First-principles data

AlFe₂Mn₄Pb (I4/mmm) by HSE06 → DOS within ~0.4 eV of EF 0.310 states/eV per atom, spin polarization P close to the Fermi level -15.97 %, largest atomic spin magnetic moment 4.220 μB
AlCo₄Ga₂Ge (Pmmm) by PBEsol+SOC → DOS within ~0.4 eV of EF 0.578 states/eV per atom, largest atomic spin magnetic moment 0.447 μB, largest orbital moment magnitude on any atom 0.021 μB
Pd9AlIn2 (Immm) by r2SCAN+SOC → DOS within ~0.4 eV of EF 0.459 states/eV per atom
CMoNTi (P6̄) by PBEsol → DOS within ~0.4 eV of EF 0.450 states/eV per atom
ordered Hf₀.₇₅Ti₀.₂₅Sn₂ (P422) by r2SCAN+D3(BJ)-ATM → DOS within ~0.4 eV of EF 0.489 states/eV per atom
Ag₃Au₂La₄Zn₃ (Fmm2) by r2SCAN+D3(BJ)-ATM → DOS within ~0.4 eV of EF 0.684 states/eV per atom
LaSb₂Se₂Y₃ (Pm) by PBEsol → DOS within ~0.4 eV of EF 0.399 states/eV per atom, modulus of rigidity (Hill average) 39.77 GPa, Young's modulus E in the Hill approximation 100.7 GPa, highest phonon frequency at q = 0 for the cell used in the calculation 191.9 cm^-1, ΔH_mix relative to La₂SbSe (R3̄m) and Y₂SbSe (R3̄m) 7.878 meV per atom, ν_VRH 0.266
AlLaYZn (Imm2) by PBEsol → DOS within ~0.4 eV of EF 0.802 states/eV per atom
BaSr2FeO5 (Immm) by WC → DOS within ~0.4 eV of EF 0.338 states/eV per atom, spin polarization P close to the Fermi level -77.83 %
ordered Ta₀.₇₅Nb₀.₂₅W₁.₅Mo₀.₅ (Immm) by r2SCAN+D3(BJ)-ATM+SOC → DOS within ~0.4 eV of EF 0.462 states/eV per atom, ΔH_mix relative to TaW₂Mo (Immm) and TaW₂Nb (Immm) -5.959 meV per atom
GaMg₂O₆Pt (R3) by r2SCAN-L → DOS within ~0.4 eV of EF 0.468 states/eV per atom
AlB2-type HfB2 (P6/mmm) by PBEsol → DOS within ~0.4 eV of EF 0.099 states/eV per atom
CoNPdSr₂ (P4/mmm) by PBEsol → DOS within ~0.4 eV of EF 0.462 states/eV per atom
Ga2Sb4N3As3 (Pmm2), on the lattice of Ga2Al4N3As3 by r2SCAN → DOS within ~0.4 eV of EF 0.322 states/eV per atom
beta-NTa₂ by HSE06 → DOS within ~0.4 eV of EF 0.275 states/eV per atom
Co₂CuMn₂Zr (Imm2) by AM05 (remark: not the ground state) → DOS within ~0.4 eV of EF 1.220 states/eV per atom, spin polarization P close to the Fermi level 8.14 %, largest atomic spin magnetic moment 1.208 μB
CN₅Zr₆ (P3̄m1) by vdW-DF-cx → DOS within ~0.4 eV of EF 0.304 states/eV per atom
C₃GeSi₃Sn₃ (Cm) by r2SCAN → DOS within ~0.4 eV of EF 0.155 states/eV per atom, highest phonon frequency at q = 0 for the cell used in the calculation 764.4 cm^-1
Sc2Co4BCSi2 (Amm2) by PBEsol → DOS within ~0.4 eV of EF 0.489 states/eV per atom, modulus of rigidity (Hill average) 124.5 GPa, Young's modulus E in the Hill approximation 310.6 GPa, highest phonon frequency at q = 0 for the cell used in the calculation 565.9 cm^-1, ΔH_mix relative to ScCo₂BSi (I4mm) and ScCo₂CSi (I4mm) -5.686 meV per atom, ν_VRH 0.248
BaCdGa₃ (F222) by WC → DOS within ~0.4 eV of EF 0.369 states/eV per atom
LuScTi4Co6 (I4/mmm), at 2.5 GPa by rVV10 → DOS within ~0.4 eV of EF 0.870 states/eV per atom, spin polarization P close to the Fermi level 14.98 %, largest atomic spin magnetic moment 0.829 μB
Mo₃NbPd₈ (C2/m) by r2SCAN → DOS within ~0.4 eV of EF 0.605 states/eV per atom, modulus of rigidity (Hill average) 98.44 GPa, Young's modulus E in the Hill approximation 258.7 GPa, ν_VRH 0.314, longitudinal wave velocity of the polycrystalline aggregate 5.651 km/s, polycrystalline transverse sound velocity 2.942 km/s
MgSi₂YZn (Pmmm) by AM05 → DOS within ~0.4 eV of EF 0.329 states/eV per atom
Fe₂Sb (P4/nmm) by HSE03 → DOS within ~0.4 eV of EF 0.388 states/eV per atom, spin polarization P close to the Fermi level -30.91 %, largest atomic spin magnetic moment 3.146 μB